Computed values

When the (001) facet of B19 IrW in Pmma (19.2 Å film) is calculated with PBEsol, the E_surf is 2.9 J m-2. We ran EAM (force field) on the (100) facet of Pd7Pt3 in C2/m (13.7 Å film) and found that its E_surf is 2.3 J m-2. When the (001) facet of FeMn2 in C2/c (5.9 Å film) is calculated with r2SCAN+rVV10 (remark: doubtful: it includes the strain energy of another functional's geometry), the E_surf is 3.5 J m-2. When the (100) facet of AlZn2Pt5 in Pbam (10.8 Å film) is calculated with PBEsol, the E_surf is 2.1 J m-2. We ran HSE06 on the (010) facet of Cd3O2S in Cc (17.0 Å film) and found that its E_surf is 0.5 J m-2. When the (100) facet of Ga5PAs4 in I-4m2 (7.9 Å film) is calculated with r2SCAN+D3(BJ), the E_surf is 0.9 J m-2. We ran HSE06 on the (110) surface of Sr4PbS5 in I4/m (6.7 Å film) and found that its E_surf is 0.7 J m-2. When the (110) surface of MnRuIrGe in F-43m (4.2 Å film) is calculated with PBEsol+SOC (remark: doubtful: it includes the strain energy of another functional's geometry), the E_surf is 2.1 J m-2. When the (001) facet of La5PSe4 in I4/mmm (15.0 Å film) is calculated with optB88-vdW (remark: doubtful: it includes the strain energy of another functional's geometry), the E_surf is 0.7 J m-2. When the (001) surface of ZrNiSi in P4/nmm (19.0 Å film) is calculated with WC (remark: doubtful: it includes the strain energy of another functional's geometry), the E_surf is 1.9 J m-2. We ran r²SCAN on the (100) facet of Mn2YB2 in I4/mmm (5.1 Å film) (remark: doubtful: it includes the strain energy of another functional's geometry) and found that its E_surf is 2.3 J m-2. We ran HSEsol+SOC on the (11-20) surface of LaYPS in R3m (8.1 Å film) (remark: doubtful: it includes the strain energy of another functional's geometry) and found that its E_surf is 1.4 J m-2.